Q: What does BLYP give for PdNiSn4 (P4/mmm) (under uniaxial strain of +2.25% in the [001] direction)?
A: The calculated band-gap energy is 0.00 eV.

Q: What does B3PW91 give for HfSeS (P-3m1)?
A: The calculated band-gap energy is 1.40 eV.